Ag1 Ni2 Sc3 (P4/mmm); r2SCAN meta-GGA; energy of formation -0.40 eV per atom
Ba9Sc2Si6O24 (R-3); r2SCAN meta-GGA; electron density of states mass 2.1 m_e; effective density of conduction states at 300 K 7.6e+19 per cm³; distance to the next conduction band 0.02 eV; hole mass 9.2 m_e; hole density of states mass 13 m_e; effective density of valence states at 300 K 1.2e+21 per cm³
Mn1 O7 P2 (P63/m); r2SCAN+U; net moment 0.30 μB per atom
Ag4 Ca1 F6 (P1); r2SCAN meta-GGA; gap slope with pressure -13.6 meV/GPa; calculated gap slope with log volume 0.89 eV; calculated least direct gap slope with log volume 0.03 eV; hydrostatic bulk modulus 65.3 GPa
Y3Bi2As (I4/mmm); r2SCAN+rVV10; band centre from the Fermi level (filled shells, As 4s) -10.51 eV; electrons per atom (filled shells, As 4p) 4.0; band centre from the Fermi level (filled shells, As 4p) -2.50 eV
Ga2 Nb3 Ti1 (Cmmm); r2SCAN meta-GGA; electrons per atom (filled shells, Ga 4p) 2.3; band centre from the Fermi level (filled shells, Ga 4p) -2.73 eV
Fe1 O4 Ta1 (P2/c); r2SCAN+U; elastic constant (C44) 88.0 GPa; elastic constant (C55) 115 GPa; elastic constant (C66) 85.4 GPa; elastic constant (C15) -11.3 GPa; elastic constant (C25) -16.0 GPa; elastic constant (C35) -24.3 GPa
Co1 Nb3 S6 (P6322); r2SCAN meta-GGA; mean Bader charge (Co) 0.89 e; mean Bader charge (Nb) 1.61 e; mean Bader charge (S) -0.95 e
N1 P3 Sc8 Se3 (R-3m); r2SCAN meta-GGA; mean Bader basin volume (Sc) 12.1 Å³; mean Bader basin volume (P) 29.8 Å³; mean Bader basin volume (N) 16.6 Å³; mean Bader basin volume (Se) 31.0 Å³
K2RhBr2Cl4 (I4/mmm); r2SCAN+rVV10; energy of formation -1.37 eV per atom
Ca4 Ga5 Zn3 (Pm); r2SCAN meta-GGA; bulk modulus 56 GPa
Ba1 Ni1 Rh1 Sb2 (I-4m2); r2SCAN meta-GGA; width of hyperbolic range 0.00 eV; mean interband ε2 from 800 to 2500 nm 21
KSr2PuO6 (P21/c); r2SCAN+U; quadrupole coupling size (Sr) 50.9 MHz; highest NQR line (Sr) 8.02 MHz
Ag1 Ba1 Sc1 Te3 (Cmcm); r2SCAN+rVV10; mean electron mass 0.72 electron masses
Co6 Ga5 Ti1 (Cmmm); r2SCAN meta-GGA; mean Bader basin volume (Ti) 9.0 Å³; mean Bader basin volume (Co) 12.4 Å³; mean Bader basin volume (Ga) 11.8 Å³
CaPdAl5 (P4/mmm); r2SCAN meta-GGA; field gradient Vzz (Ca) 0.47 ×10²¹ V/m²; field gradient's asymmetry (Ca) 0.00; quadrupole coupling size (Ca) 0.463 MHz; highest NQR line (Ca) 0.099 MHz
Ge1 La6 Zn5 (Cmmm); r2SCAN meta-GGA; states at the Fermi level per eV per atom of its element (La 5d) 1.32; states at the Fermi level per eV per atom of its element (La 4f) 0.13; states at the Fermi level per eV per atom of its element (Zn 3d) 0.016; states at the Fermi level per eV per atom of its element (Ge 4s) 0.032; states at the Fermi level per eV per atom of its element (Ge 4p) 0.47
Ni5Al6 (Immm); r2SCAN meta-GGA (remark: metallic, and in good metals electrons carry most of the heat); bulk over shear modulus 1.90; longitudinal sound speed 7.00 km/s; transverse sound speed 3.89 km/s; mean sound speed 4.34 km/s; Debye temperature 556 K; minimum lattice thermal conductivity 1.5 W/(m K)
Cs4KReO6 (C2/m); r2SCAN meta-GGA; electron mass (at 9° from [101]) 0.75 m_e; electron mass (along b) 1.1 m_e; electron mass (at 7° from [10−1]) 1.7 m_e
La1 O2 (P-1); r2SCAN meta-GGA; hole mass (at 21° from [1−10]) 1.9 m_e; hole mass (at 11° from c) 3.3 m_e; hole mass (at 23° from [110]) 6.6 m_e
Mn1 O4 Ti1 (P21/c); r2SCAN+U; electron density of states mass 4.5 m_e; effective density of conduction states at 300 K 2.4e+20 per cm³; distance to the next conduction band of its spin 0.00 eV; hole mass 1.9 m_e; hole density of states mass 1.9 m_e; effective density of valence states at 300 K 6.4e+19 per cm³
Ag1 Pd14 Ti1 (P4/mmm); r2SCAN meta-GGA; width of hyperbolic range 0.00 eV; mean interband ε2 from 800 to 2500 nm 62
Al2 Ca1 Ga2 Ir1 (Pmma); r2SCAN meta-GGA; states at Fermi level with spin-orbit coupling 0.22 per eV per atom
Ag1 In2 Y1 (P4/mmm); r2SCAN meta-GGA; unscreened plasma energy of free electrons 5.79 eV; least unscreened plasma energy over polarisations 5.20 eV; lowest plasmon 11.94 eV; plasmonic quality −ε1/ε2 at 633 nm 0.22; sunlight absorbed by an opaque piece 36 %; daylight through a 10 nm film 21 %